First-principles data

When AgSnF6 [P-1] is calculated with HSE, the calculated band-gap energy is 2.88 eV.
When the (010) surface of AgCd2GaS4 [Cm] is calculated with r²SCAN, the E_vac − E_VBM is 5.88 eV.
We ran r2SCANh on Sr2Ti6O11N2 [Cm] (remark: without LO-TO splitting) and found that its top zone-centre optical mode is 909 cm^-1.
When Sc6MgIr5 [Immm] is calculated with r²SCAN, the crystal density is 10.14 g/cc, the decomposition energy ΔE_d (compound minus competing phases) is 15 meV atom⁻¹, the cohesive energy E_c is 6.09 eV/atom and the total DOS at the Fermi energy is 0.35 per eV per atom.